{"formula": "CrVO4-III", "xc": "r²SCAN+U and HSE06", "electronic dielectric constant": 4.61, "ionic permittivity": 4.33, "optical index n": 2.15, "optical anisotropy Δn": 0.071, "normal-incidence reflectance below the band gap": 0.133, "electronic polarizability [Å³ per formula unit]": 9.01}
{"formula": "MgZrN2", "sg": "Pnma, orthorhombic", "xc": "r2SCAN meta-GGA", "electronic dielectric constant": 6.20, "ionic permittivity": 15.6, "optical index n": 2.49, "optical anisotropy Δn": 0.227, "normal-incidence reflectance below the band gap": 0.182, "electronic polarizability [Å³ per formula unit]": 8.04}
{"formula": "Sr2Sb2O2Se3", "sg": "C2/m, monoclinic", "xc": "HSE06 hybrid DFT", "electronic dielectric constant": 9.43, "optical index n": 3.07, "optical anisotropy Δn": 1.493, "normal-incidence reflectance below the band gap": 0.259, "electronic polarizability [Å³ per formula unit]": 38.0}
{"formula": "CaSnGeO5", "sg": "C2/c", "xc": "r2SCAN meta-GGA", "electronic dielectric constant": 3.45, "ionic permittivity": 9.80, "optical index n": 1.86, "optical anisotropy Δn": 0.054, "normal-incidence reflectance below the band gap": 0.090, "electronic polarizability [Å³ per formula unit]": 11.0}